First-principles data

| formula | space group | case | method | remark | result |
|---|---|---|---|---|---|
| AgInSe₂ (101)/trigonal SiO₂ (101̄0) | - | - | r2SCAN+rVV10 | - | shortest distance across the interface 2.05 Å |
| NaH (100)/rhombohedral Al₂O₃ (0001) | - | - | r2SCAN+rVV10 | - | work of separation (WoS) 1.40 J/m^2; shortest distance across the interface 1.62 Å; interface dipole -1.66 eV |
| Hf3NiC | Cmcm | (011) surface, no spin | r2SCAN meta-GGA | - | surface energy σ 2.1 J/m^2 |
| Pm-3m TiRu(111) on P63mc CdS(0001)A, fit 3 | - | - | r2SCAN+rVV10 | this method failed a lab check: work of separation | work of separation (WoS) 2.50 J/m^2 |
| WS₂ (0001)/Si (110), fit 3 | - | - | r2SCAN+rVV10 | - | work of separation (WoS) 0.272 J/m^2; shortest distance across the interface 3.01 Å; interface dipole -0.0837 eV |
| film of Cu (100) on LiCl (100) | - | - | r2SCAN+rVV10 with HSE06 band edges | this method failed a lab check: a barrier's change between two metals on one substrate | n-SBH 3.47 eV; p-SBH 4.42 eV |
| Mg₂ZnSe₂S | #36 | - | r2SCAN meta-GGA | - | total magnetic moment per atom 0.0 μ_B/atom |
| Hf₃Ti electrode on amorphous HfO₂ | - | - | r2SCAN with HSE06 band edges | a learned potential made the glass; doubtful | p-SBH 4.25 eV |
| nickel vanadium telluride NiVTe₂ | #164 | - | r2SCAN meta-GGA | - | max. atomic moment 2.41 μB; μ_0M_s 0.00 T; abs((N_↑ − N_↓)/(N_↑ + N_↓)) at EF 0.00 % |
| Au (100)/Y₂GeO₅ (101̄) | - | - | r2SCAN+rVV10 | this method failed a lab check: work of separation | work of separation (WoS) 0.738 J/m^2 |
| ZnAs (001)/MgSiAs₂ (100) | - | - | r2SCAN+rVV10 | - | work of separation (WoS) 0.986 J/m^2; shortest distance across the interface 2.33 Å; interface dipole 0.219 eV |
| bcc W (111)/rhombohedral InSe (0001), fit 2 | - | - | r2SCAN+rVV10 | - | shortest distance across the interface 2.47 Å; interface dipole -0.989 eV |
| NaI (100)/Na₄OI₂ (001) | - | - | r2SCAN+rVV10 | - | work of separation (WoS) 0.386 J/m^2; shortest distance across the interface 3.16 Å; interface dipole 0.00495 eV |
| interface between Tl (0001) and InTaO₄ (010) (wolframite structure) | - | - | r2SCAN+rVV10 | - | interfacial distance 2.38 Å |
| WSTe on GeBi2Te4 | - | - | r2SCAN+rVV10 with HSE06 band edges | unreliable, as it has next to no gap; this method failed a lab check: barrier for holes | valence band offset of GeBi₂Te₄ with respect to WSTe -0.654 eV |
| Cu (111)/SrGeTeO₆ (112̄2), fit 2 | - | - | r2SCAN+rVV10 | - | shortest distance across the interface 1.96 Å; interface dipole -0.0281 eV |
| Ag (111)/Ca₂ZnN₂ (110), fit 2 | - | - | r2SCAN+rVV10 | - | shortest distance across the interface 2.69 Å; interface dipole 1.57 eV |
| film of Cs₂PtC₂ (101̄0) on LiBr (110), fit 2 | - | - | r2SCAN+rVV10 with HSE06 band edges | - | valence band offset of Cs₂PtC₂ with respect to LiBr 5.39 eV; conduction band offset of Cs₂PtC₂ with respect to LiBr 0.767 eV |
| Fm-3m MgS(100) on I41/amd In2S3(001) | - | - | r2SCAN+rVV10 with HSE06 band edges | - | valence band offset of MgS with respect to In₂S₃ 0.235 eV; conduction band offset of MgS with respect to In₂S₃ 2.14 eV |
| Re₃Y electrode on amorphous Al₂O₃ | - | - | r2SCAN meta-GGA | a learned potential made the glass | metal work function after separation from the dielectric 2.83 eV; unrelaxed work of separation 2.80 J/m^2 |
| Ti₅Si₄ (001)/Cu (100), fit 3 | - | - | r2SCAN+rVV10 | - | work of separation (WoS) 3.34 J/m^2; shortest distance across the interface 2.25 Å; contact potential Vc -1.08 eV |
| Fm-3m TiN(100) on Pnnm FeSe2(101) | - | - | r2SCAN+rVV10 | - | shortest distance across the interface 2.67 Å; interface dipole -1.79 eV |
| Al | #225 | - | r2SCAN meta-GGA | - | total magnetic moment per atom 0.0 μ_B/atom |
| Al (100)/BaHCl (001) | - | - | r2SCAN+rVV10 | - | shortest distance across the interface 2.82 Å; interface dipole 0.226 eV |